First-principles data

- Cu₄SrBaSi₂ (P6̄m2): r²SCAN interband imaginary permittivity ε″ at 0.5 eV 14, interband imaginary permittivity ε″ at 0.75 eV 17, interband imaginary permittivity ε″ at 1 eV 28, interband imaginary permittivity ε″ at 1.25 eV 21, interband imaginary permittivity ε″ at 1.5 eV 14, interband imaginary permittivity ε″ at 2 eV 11
- Bi₂PdBa (Cmmm): r2SCAN+rVV10 interband imaginary permittivity ε″ at 0.5 eV 32, interband imaginary permittivity ε″ at 0.75 eV 35, interband imaginary permittivity ε″ at 1 eV 42, interband imaginary permittivity ε″ at 1.25 eV 25, interband imaginary permittivity ε″ at 1.5 eV 18, interband imaginary permittivity ε″ at 2 eV 15
- IrMg₂Ba (Cmcm): r²SCAN interband imaginary permittivity ε″ at 0.5 eV 27, interband imaginary permittivity ε″ at 0.75 eV 29, interband imaginary permittivity ε″ at 1 eV 24, interband imaginary permittivity ε″ at 1.25 eV 19, interband imaginary permittivity ε″ at 1.5 eV 22, interband imaginary permittivity ε″ at 2 eV 14
- SrRuAsF (P4/nmm): r²SCAN interband imaginary permittivity ε″ at 0.5 eV 1.6, interband imaginary permittivity ε″ at 0.75 eV 4.4, interband imaginary permittivity ε″ at 1 eV 4.0, interband imaginary permittivity ε″ at 1.25 eV 4.3, interband imaginary permittivity ε″ at 1.5 eV 4.1, interband imaginary permittivity ε″ at 2 eV 14